First-principles data

| Crystal | Case | Functional | Remark | Result |
|---|---|---|---|---|
| InGaZnO4 in the amorphous phase | In atom (bonded to 5 O; 3.89 Å from the defect) at an O vacancy with one H 2.2 Å away (charge -1; as H on metal; the missing O was bonded to 1 In, 1 Ga and 1 Zn; the metals nearest to the vacant site are In at 1.6 Å, Ga at 1.7 Å, Zn at 2.5 Å, Zn at 2.7 Å and Ga at 3.7 Å) | HSE06 on r2SCAN geometries | such values missed their lab check, which had only other elements; a learned potential made the glass; metals trap two of the electrons, and in HSE06 such forms are almost never as stable as charge +1 | quadrupole coupling C_Q of ¹¹⁵In -171 MHz |
| a-In-Ga-O (cation ratio In:Ga = 3:1) | In atom (bonded to 6 O at 2.18 to 2.36 Å), defect-free, melt-quenched sample 8 | LAK on r2SCAN geometries | such values missed their lab check, which had only other elements; a learned potential made the glass | quadrupole coupling C_Q of ¹¹⁵In -132 MHz |
| a-In-Zn-O (cation ratio In:Zn = 2:1) | In atom (bonded to 6 O; 3.28 Å from the defect) at an O vacancy holding two H (charge +2; as one H on metal and a hydroxyl; the missing O was bonded to 4 In; nearest metals In at 1.9 Å, In at 2.4 Å, In at 2.5 Å, In at 2.9 Å and Zn at 3.5 Å) | r2SCAN | such values missed their lab check, which had only other elements; a learned potential made the glass | quadrupole coupling C_Q of ¹¹⁵In -337 MHz; field-gradient asymmetry η 0.54 |
| a-In-Ga-O (cation ratio In:Ga = 2:1) | In atom (bonded to 4 O; to 5 O without the defect; 2.53 Å from the defect) at an O vacancy holding one H (charge +1; as H on metal; the missing O was bonded to 4 In; nearest metals In at 2.2 Å, In at 2.2 Å, In at 2.5 Å, In at 2.6 Å and Ga at 3.6 Å) | r2SCAN | such values missed their lab check, which had only other elements; a learned potential made the glass; the sign means little, as η is near 1 | quadrupole coupling C_Q of ¹¹⁵In 263 MHz; field-gradient asymmetry η 0.98 |
| amorphous indium gallium zinc oxide with an atomic ratio of In:Ga:Zn = 1:1:2 | In atom (bonded to 4 O; to 5 O without the defect; 2.22 Å from the defect) at an O vacancy (charge 0; the missing O was bonded to 2 In and 1 Ga; nearest metals Ga at 1.5 Å, In at 1.7 Å, In at 2.2 Å, Ga at 3.3 Å and Ga at 3.5 Å) | LAK on r2SCAN geometries | such values missed their lab check, which had only other elements; a learned potential made the glass | quadrupole coupling C_Q of ¹¹⁵In 242 MHz |
| amorphous In-Ga-Zn oxide (In:Ga:Zn = 2:2:1) | In atom (bonded to 5 O; 2.98 Å from the defect) at interstitial H (charge +1; as a hydroxyl; nearest metals In at 2.7 Å, Zn at 2.9 Å, In at 3.0 Å, Zn at 3.0 Å and In at 3.0 Å) | LAK on r2SCAN geometries | such values missed their lab check, which had only other elements; a learned potential made the glass; includes a lasting rearrangement of the glass | quadrupole coupling C_Q of ¹¹⁵In 384 MHz |
| amorphous indium gallium zinc oxide with an atomic ratio of In:Ga:Zn = 2:1:2 | In atom (bonded to 4 O; 3.82 Å from the defect) at an O vacancy (charge 0; the missing O was bonded to 1 In, 1 Ga and 1 Zn; nearest metals Ga at 1.7 Å, Zn at 1.8 Å, Zn at 2.6 Å, In at 2.9 Å and Ga at 3.7 Å) | LAK on r2SCAN geometries | such values missed their lab check, which had only other elements; a learned potential made the glass | quadrupole coupling C_Q of ¹¹⁵In 207 MHz |
| amorphous In2O3 | In atom (with a share of the trapped electrons; neighbours O at 2.21, 2.23, 2.26, 2.26 and 2.53 Å; nearest metal In at 3.12 Å; 1.76 Å from the defect) at an O vacancy (charge 0; the missing O was bonded to 4 In; nearest metals In at 1.8 Å, In at 1.9 Å, In at 2.2 Å, In at 2.9 Å and In at 3.5 Å) | HSE06 on r2SCAN geometries | such values missed their lab check, which had only other elements; a learned potential made the glass; it may ionize in a larger cell | quadrupole coupling C_Q of ¹¹⁵In 160 MHz; field-gradient asymmetry η 0.50 |
| amorphous indium gallium zinc oxide with an atomic ratio of In:Ga:Zn = 2:3:1 | In atom (bonded to 4 O and 1 H; to 4 O without the defect; 1.87 Å from the defect) at an O vacancy holding two H (charge +2; as one H on metal and a hydroxyl; the missing O was bonded to 2 In and 1 Ga; nearest metals Ga at 1.8 Å, In at 2.1 Å, In at 2.5 Å, Ga at 2.9 Å and Zn at 3.1 Å) | LAK on r2SCAN geometries | such values missed their lab check, which had only other elements; a learned potential made the glass | quadrupole coupling C_Q of ¹¹⁵In -389 MHz |
| amorphous indium gallium zinc oxide with an atomic ratio of In:Ga:Zn = 1:4:1 | In atom (bonded to 4 O at 2.02 to 2.08 Å), defect-free, melt-quenched sample 6 | LAK on r2SCAN geometries | such values missed their lab check, which had only other elements; a learned potential made the glass | quadrupole coupling C_Q of ¹¹⁵In -175 MHz |
| amorphous indium gallium zinc oxide with an atomic ratio of In:Ga:Zn = 3:1:1 | In atom (bonded to 5 O; 2.79 Å from the defect) at an O vacancy with one H 2.7 Å away (charge -1; as H on metal; the missing O was bonded to 4 In; the metals nearest to the vacant site are In at 1.9 Å, In at 2.3 Å, In at 2.6 Å, In at 2.7 Å and In at 2.8 Å) | r2SCAN | such values missed their lab check, which had only other elements; a learned potential made the glass; it may ionize in a larger cell; metals trap two of the electrons, and in HSE06 such forms are almost never as stable as charge +1 | quadrupole coupling C_Q of ¹¹⁵In -223 MHz; field-gradient asymmetry η 0.67 |
| amorphous indium gallium zinc oxide with an atomic ratio of In:Ga:Zn = 5:1:3 | In atom (bonded to 6 O; 3.44 Å from the defect) at an O vacancy holding one H (charge -1; as H on metal; the missing O was bonded to 3 In and 1 Zn; nearest metals In at 1.6 Å, In at 2.0 Å, Zn at 2.1 Å, In at 2.7 Å and In at 3.4 Å) | HSE06 on r2SCAN geometries | such values missed their lab check, which had only other elements; a learned potential made the glass; it may ionize in a larger cell; metals trap two of the electrons, and in HSE06 such forms are almost never as stable as charge +1 | quadrupole coupling C_Q of ¹¹⁵In -202 MHz |
| amorphous indium gallium zinc oxide with an atomic ratio of In:Ga:Zn = 3:2:1 | In atom (bonded to 5 O; to 6 O without the defect; 3.45 Å from the defect) at an O vacancy with one H 6.8 Å away (charge +1; as H on metal; the missing O was bonded to 2 In, 1 Ga and 1 Zn; the metals nearest to the vacant site are Zn at 1.9 Å, In at 1.9 Å, Ga at 2.3 Å, In at 2.5 Å and In at 3.4 Å) | LAK on r2SCAN geometries | such values missed their lab check, which had only other elements; a learned potential made the glass; includes a lasting rearrangement of the glass | quadrupole coupling C_Q of ¹¹⁵In 132 MHz |
| amorphous In-Ga-Zn oxide (In:Ga:Zn = 2:1:3) | In atom (bonded to 5 O; 2.77 Å from the defect) at interstitial H (charge +1; as a hydroxyl; nearest metals In at 2.5 Å, In at 2.7 Å, In at 2.8 Å, Zn at 2.9 Å and Zn at 3.1 Å) | r2SCAN | such values missed their lab check, which had only other elements; a learned potential made the glass | quadrupole coupling C_Q of ¹¹⁵In 239 MHz; field-gradient asymmetry η 0.84 |
| amorphous In-Ga oxide (In:Ga = 1:1) | In atom (bonded to 6 O at 2.00 to 2.60 Å), defect-free, quenched sample 8 | LAK on r2SCAN geometries | such values missed their lab check, which had only other elements; a learned potential made the glass | quadrupole coupling C_Q of ¹¹⁵In -416 MHz |
| a-In-Zn-O (cation ratio In:Zn = 1:5) | In atom (bonded to 6 O at 2.08 to 2.52 Å), defect-free, melt-quenched sample 5 | r2SCAN with semicore states | such values missed their lab check, which had only other elements; a learned potential made the glass | quadrupole coupling C_Q of ¹¹⁵In -198 MHz |